First-principles data

ordered Ga0.2Al0.8As (R3m) by GFN1-xTB (tight binding) => Debye temperature from elastic constants 309.6 K
HfZrO4 (C2) by DFT (PBEsol) => mass per unit volume 8.441 g/cm^3, average nearest-neighbor distance ⟨d_NN⟩ 2.055 angstrom, a 10.09 angstrom, b-axis lattice constant 10.09 angstrom, c 7.216 angstrom, angle between the a and c axes of the conventional cell 134.3 deg
SnZnO2 (P-4m2) by DFT (PBE) => N(E) within ~0.2 eV of E_F 0.036 states/eV per atom
MnFeAuAl (F-43m) by MACE-MPA-0 (machine-learned potential) (remark: without LO-TO splitting) => highest phonon wavenumber at q = 0 (without LO–TO splitting) 271 1/cm